DFT results

TaTiC2(110) (P4/mmm), film 6.6 angstroms in thickness by revPBE -> D(E) averaged from about 0.2 eV below to about 0.2 eV above E_F 0.254 states/eV per atom
SrSc2ZrO6 (Pmc2_1), neutral vacancy on the O sublattice (site 4 of 4), cell size N_atoms = 40 by HSEsol -> calculated largest gap near E_F 3.312 eV, calculated E_LUMO − E_HOMO 1.687 eV